Calculated properties

Crystal; System; Functional; Mean length of its Zn–O bonds with the surface prior to the kick [Å]; Bader charge on the kicked Zn atom before the kick [e]; Average Bader charge on the bonded O neighbours prior to recoil [e]
bare wurtzite ZnO(10-10); recoil ejection of Zn from the surface, kick along the outward normal to the Zn atom, which has 4 Zn-O bonds to the surface and lies 0.84 Å below the highest atom, 1.34 nm² cell at 0 K; r²SCAN; 1.96; 1.27; -1.24